Computed values

r²SCAN+rVV10 predicts that perovskite SrTiO3 with 1 Na for Sr and 1 F for O in 4 formula units (lowest arrangement found, stress-free, space group Cm) (remark: not checked against measurements) has a maximum displacement of oxygen atoms from their ideal sites of 0.37 Å and a maximum displacement of fluorine atoms from their ideal sites of 0.37 Å.
r²SCAN+rVV10 predicts that a perovskite (SrTiO3)_8 cell with 1 O missing and Ca occupying 1 of the Ti positions (most stable of the configurations tested, unstressed, P1 space group) (remark: not checked against measurements) has a maximum displacement of oxygen atoms from their ideal sites of 0.44 Å.
r²SCAN+rVV10 predicts that perovskite CaTiO3 with 6 Hf for Ti in 8 formula units (one quasi-random cell, stress-free, space group P1) (remark: not checked against measurements) has a maximum displacement of oxygen atoms from their ideal sites of 0.67 Å.
r²SCAN+rVV10 predicts that perovskite-type BaTiO3 in which yttrium replaces 1 of the titanium atoms and fluorine replaces 1 of the oxygen atoms in 8 formula units (most stable of the configurations tested, unstressed, P1 space group) (remark: not checked against measurements) has a maximum displacement of oxygen atoms from their ideal sites of 0.24 Å and a maximum displacement of fluorine atoms from their ideal sites of 0.07 Å.
r²SCAN+rVV10 gives Ti-site-substituted SrTiO3 in the perovskite structure (1 Hf per 4 f.u.) (film orientation: (110), biaxial strain: +2%, SG: P1) (remark: not checked against measurements; for one orientation of the dopants) a maximum displacement of oxygen atoms from their ideal sites of 0.36 Å.
r²SCAN+rVV10 gives Sr-site-substituted SrTiO3 in the perovskite structure (1 Ba per 4 f.u.) ((001) film at +2% biaxial strain, space group Pmm2) (remark: not checked against measurements; functionals give different space groups; for one orientation of the dopants) a maximum displacement of oxygen atoms from their ideal sites of 0.05 Å.
r²SCAN+rVV10 gives a perovskite (SrTiO3)_8 cell with 1 O missing and Sc occupying 2 of the Ti positions (most stable of the configurations tested, unstressed, P1 space group) (remark: not checked against measurements) a maximum displacement of oxygen atoms from their ideal sites of 0.56 Å.
r²SCAN+rVV10 gives a perovskite (SrTiO3)_4 cell with 1 O missing and In occupying 2 of the Ti positions (lowest-energy configuration found, relaxed to zero stress, space group Cm) (remark: not checked against measurements) a maximum displacement of oxygen atoms from their ideal sites of 0.77 Å.
r²SCAN+rVV10 predicts that Sr-site-substituted SrTiO3 in the perovskite structure (3 Ba per 4 f.u.) (lowest arrangement found, (001) film at +1% biaxial strain, space group Pmm2) (remark: not checked against measurements; for one orientation of the dopants) has a maximum displacement of oxygen atoms from their ideal sites of 0.05 Å.
r²SCAN+rVV10 predicts that perovskite-type SrTiO3 in which gallium replaces 1 of the titanium atoms and fluorine replaces 1 of the oxygen atoms in 4 formula units (cell relaxed to zero stress, most favorable configuration found, in space group Pm) (remark: not checked against measurements) has a maximum displacement of oxygen atoms from their ideal sites of 0.25 Å and a maximum displacement of fluorine atoms from their ideal sites of 0.24 Å.
r²SCAN+rVV10 predicts that anatase TiO2 co-doped with 1 Y and 1 P on Ti sites per 8 formula units (lowest-energy configuration found, relaxed to zero stress, space group Cm) (remark: not checked against measurements; the anatase cell is partly reconstructed) has a maximum displacement of oxygen atoms from their ideal sites of 1.14 Å.
r²SCAN+rVV10 predicts that Sr4Ti3O10:Zr (Ruddlesden-Popper structure, 1 Zr in place of Ti per 2 f.u.) (space group C2/m, zero stress) (remark: not checked against measurements) has a maximum displacement of oxygen atoms from their ideal sites of 0.41 Å.